DFT results

cadmium-doped GaP (F-43m) with a dopant concentration of 3.9×10²⁰ atoms/cm³ (1.56% of the gallium replaced), periodic array of neutral dopants, at the undoped r2SCAN lattice, no spin-orbit coupling | LAK on r2SCAN geometries (remark: not checked against measurements) | L-valley offset from the conduction band edge in the undoped material: 0.229 eV | change with doping in the height of the L valley above the conduction band edge: -0.006 eV | energy of the zone-centre electron valley measured from the conduction-band edge, without doping: 0.660 eV | Γ-valley energy relative to the conduction band edge (doped minus undoped): -0.018 eV
magnesium-doped SiGe (F-43m) with a dopant concentration of 3.7×10²⁰ atoms/cm³ (1.56% of the silicon replaced), ordered alloy, periodic array of neutral dopants, at the undoped r2SCAN lattice, no spin-orbit coupling | LAK on r2SCAN geometries (remark: not checked against measurements; its carriers are neither clearly free nor bound) | L-valley offset from the conduction band edge in the undoped material: 0.451 eV | change with doping in the height of the L valley above the conduction band edge: -0.006 eV
zirconium-doped GaAs (F-43m) with a dopant concentration of 6.9×10²⁰ atoms/cm³ (3.12% of the gallium replaced), periodic array of neutral dopants, at the undoped r2SCAN lattice, no spin-orbit coupling | LAK on r2SCAN geometries (remark: not checked against measurements) | L-valley offset from the conduction band edge in the undoped material: 0.269 eV | change with doping in the height of the L valley above the conduction band edge: -0.002 eV
selenium-doped SiGe (F-43m) with a dopant concentration of 7.3×10²⁰ atoms/cm³ (3.12% of the germanium replaced), ordered alloy, periodic array of neutral dopants, at the undoped r2SCAN lattice, no spin-orbit coupling | TASK on r2SCAN geometries (remark: not checked against measurements; its carriers are neither clearly free nor bound) | L-valley offset from the conduction band edge in the undoped material: 0.541 eV
scandium-doped GaP (F-43m) with a dopant concentration of 7.7×10²⁰ atoms/cm³ (3.12% of the gallium replaced), periodic array of neutral dopants, at the undoped r2SCAN lattice, no spin-orbit coupling | r2SCAN (remark: not checked against measurements) | L-valley offset from the conduction band edge in the undoped material: 0.184 eV | change with doping in the height of the L valley above the conduction band edge: 0.117 eV | energy of the zone-centre electron valley measured from the conduction-band edge, without doping: 0.486 eV
SiGe (F-43m) with N on 0.926% of the Ge sites (2.2×10²⁰ cm⁻³), ordered alloy, periodic array of neutral dopants, at the undoped r2SCAN lattice, site symmetry 3m, no spin-orbit coupling | TASK on r2SCAN geometries (remark: not checked against measurements) | L-valley offset from the conduction band edge in the undoped material: 0.541 eV
silicon-doped GaP (F-43m) with a dopant concentration of 7.7×10²⁰ atoms/cm³ (3.12% of the gallium replaced), periodic array of neutral dopants, at the undoped r2SCAN lattice, no spin-orbit coupling | HSE06 on r2SCAN geometries (remark: not checked against measurements) | L-valley offset from the conduction band edge in the undoped material: 0.240 eV | change with doping in the height of the L valley above the conduction band edge: 0.033 eV | energy of the zone-centre electron valley measured from the conduction-band edge, without doping: 0.508 eV | Γ-valley energy relative to the conduction band edge (doped minus undoped): 0.068 eV
carbon-doped GaP (F-43m) with a dopant concentration of 7.7×10²⁰ atoms/cm³ (3.12% of the phosphorus replaced), periodic array of neutral dopants, at the undoped r2SCAN lattice, no spin-orbit coupling | r2SCAN (remark: not checked against measurements) | L-valley offset from the conduction band edge in the undoped material: 0.184 eV | change with doping in the height of the L valley above the conduction band edge: -0.042 eV | energy of the zone-centre electron valley measured from the conduction-band edge, without doping: 0.486 eV | Γ-valley energy relative to the conduction band edge (doped minus undoped): -0.050 eV
GaP (F-43m) with Al on 3.12% of the Ga sites (7.7×10²⁰ cm⁻³), periodic array of neutral dopants, at the undoped r2SCAN lattice, no spin-orbit coupling | HSE06 on r2SCAN geometries (remark: not checked against measurements) | L-valley offset from the conduction band edge in the undoped material: 0.240 eV | change with doping in the height of the L valley above the conduction band edge: 0.021 eV | energy of the zone-centre electron valley measured from the conduction-band edge, without doping: 0.508 eV | Γ-valley energy relative to the conduction band edge (doped minus undoped): 0.046 eV
copper-doped ZnTe (F-43m) with a dopant concentration of 5.6×10²⁰ atoms/cm³ (3.12% of the zinc replaced), periodic array of neutral dopants, at the undoped r2SCAN+rVV10 lattice, no spin-orbit coupling | r2SCAN (remark: not checked against measurements) | L-valley offset from the conduction band edge in the undoped material: 0.355 eV | change with doping in the height of the L valley above the conduction band edge: 0.000 eV